Calculated properties

1. zinc-blende Si₀.₅Ge₀.₅, niobium dopant on a silicon site (Nb_Si), an ordered alloy, charge -1, spin 1, about Td symmetry, nucleus: Si with 4 Ge at 2.40 Å, 6.79 Å from the atom with the most spin, mean of 12 alike, the higher in isotropic coupling's size of 2 such: PBEsol on HSE06 geometries (remark: the isotropic part lacks core polarization) ²⁹Si isotropic hyperfine coupling constant 0.55 MHz, axial component b of the ²⁹Si hyperfine tensor (A∥ = a + 2b) 0.06 MHz
2. diamond cubic Si (Fd-3m), Au on Si's site next to Sb on Si's site, charge +1, spin 1/2, about Cs symmetry, nucleus: Si with 4 Si at 2.35 to 2.37 Å, 7.81 Å from the atom with the most spin, mean of 2 alike: HSE06 (remark: the ground state is unsure; the isotropic part lacks core polarization) ²⁹Si isotropic hyperfine coupling constant -9.47 MHz, axial component b of the ²⁹Si hyperfine tensor (A∥ = a + 2b) -2.30 MHz
3. 4H-carborundum, boron dopant on a silicon site next to a magnesium dopant on a silicon site (B_Si–Mg_Si), 4H polytype, charge 0, spin 3/2, on the quasi-cubic site of Si and the quasi-cubic site of Si, about C1 symmetry, nucleus: Si with 4 C at 1.88 to 1.90 Å, 1.88 Å from the atom with the most spin: r2SCAN on HSE06 geometries (remark: the ground state is unsure; the isotropic part lacks core polarization) ²⁹Si isotropic hyperfine coupling constant 11.3 MHz, axial component b of the ²⁹Si hyperfine tensor (A∥ = a + 2b) -0.42 MHz
4. alpha-quartz silicon(IV) oxide (P3₂21), zirconium dopant on a silicon site next to an interstitial copper atom (Zr_Si–Cuᵢ), charge 0, spin 1/2, about C1 symmetry, nucleus: Si with 4 O at 1.59 to 1.62 Å, 4.74 Å from the atom with the most spin: DD-PBE0 on HSE06 geometries (remark: this charge is never the stable one; the isotropic part lacks core polarization) ²⁹Si isotropic hyperfine coupling constant -7.06 MHz, axial component b of the ²⁹Si hyperfine tensor (A∥ = a + 2b) -0.42 MHz
5. beta-Si3N4 (P63/m), Si on N's site next to Si on N's site, charge +1, spin 1/2, on the N site with 3 Si at a mean 1.73 Å and the N site with 3 Si at a mean 1.73 Å, about C3 symmetry, nucleus: Si with 4 Si at 2.20 to 2.43 Å, part of the defect and with the most spin: DD-PBE0 on HSE06 geometries (remark: this charge is never the stable one; the isotropic part lacks core polarization) ²⁹Si isotropic hyperfine coupling constant -35.2 MHz, axial component b of the ²⁹Si hyperfine tensor (A∥ = a + 2b) -44.8 MHz
6. zircon-type hafnium(IV) silicate, titanium dopant on a hafnium site next to a hafnium vacancy defect (Ti_Hf–Vac_Hf), charge -1, spin 1/2, about C1 symmetry, nucleus: Si with 4 O at 1.61 to 1.69 Å, 1.69 Å from the atom with the most spin: HSE06 (remark: this charge is never the stable one; the isotropic part lacks core polarization) ²⁹Si isotropic hyperfine coupling constant 32.8 MHz, axial component b of the ²⁹Si hyperfine tensor (A∥ = a + 2b) -1.06 MHz
7. zirconium(IV) silicate (ZrSiO₄) (I4₁/amd), nitrogen dopant on an oxygen site next to a nitrogen dopant on an oxygen site (N_O–N_O), charge +1, spin 1/2, about C1 symmetry, nucleus: Si with 3 O at 1.62 Å and 1 N at 1.77 Å, 2.57 Å from the atom with the most spin: DD-PBE0 on HSE06 geometries (remark: a lower, rearranged state exists; the isotropic part lacks core polarization) ²⁹Si isotropic hyperfine coupling constant -65.0 MHz, axial component b of the ²⁹Si hyperfine tensor (A∥ = a + 2b) -6.88 MHz
8. Si2N2O (Cmc21), Cr on Si's site, charge -2, spin 2, about C1 symmetry, nucleus: Si with 1 O at 1.63 Å and 3 N at 1.64 to 1.74 Å, 3.04 Å from the atom with the most spin: r2SCAN on HSE06 geometries (remark: the isotropic part lacks core polarization) ²⁹Si isotropic hyperfine coupling constant -9.86 MHz, axial component b of the ²⁹Si hyperfine tensor (A∥ = a + 2b) -0.59 MHz
9. monoclinic HfO2 (P21/c), Lu on Hf's site next to Si on Hf's site, charge 0, spin 1/2, about C1 symmetry, nucleus: Si with 5 O at 1.67 to 1.84 Å, part of the defect, 2.95 Å from the atom with the most spin: HSE06 (remark: a lower, rearranged state exists; the isotropic part lacks core polarization) ²⁹Si isotropic hyperfine coupling constant 18.6 MHz, axial component b of the ²⁹Si hyperfine tensor (A∥ = a + 2b) -0.39 MHz